scalar-relativistic Hartree-Fock predicts that a pair of neutral V and Ni atoms in vacuum (lowest-energy electronic solution found, vs. two non-interacting atoms) (remark: not checked against measurements) has an interaction energy at a separation of 0.2 Å of 11740.5 eV, an interaction energy at a separation of 0.25 Å of 7118.7 eV, an interaction energy at a separation of 0.3 Å of 4569.4 eV, an interaction energy at a separation of 0.35 Å of 3098.6 eV, an interaction energy at a separation of 0.4 Å of 2199.0 eV and an interaction energy at a separation of 0.45 Å of 1580.5 eV.

DD-PBE0 on r2SCAN geometries predicts that magnesium interstitial in amorphous MgSiO3 (midgap Fermi level) (remark: not checked against measurements; a learned potential made the glass) has a charge state with the lowest formation energy of 2 e.

harmonic transition-state theory on rev-vdW-DF2 gives cyclo[CH(SiCl2)CHCHCHCH](ads) → C5H5(ads) + SiCl2(ads) over Si-terminated TaSi2 (10-12) (remark: this method missed its lab check on barriers; no saddle was found on the path) a log10 k_f(200 °C) in s⁻¹ of 4.8, a log10 k_f(300 °C) in s⁻¹ of 6.6, a log10 k_f(400 °C) in s⁻¹ of 7.9 and a base-10 logarithm of the per-site reverse rate constant in s⁻¹ at 300 °C and unit coverages of 8.8.

ωB97M-V without VV10//ωB97X-D3(BJ) gives gaseous ZnFI (name: fluoroiodozinc) (remark: not checked against measurements) a mean static electronic polarizability ⟨α⟩ of 8.39 Å3.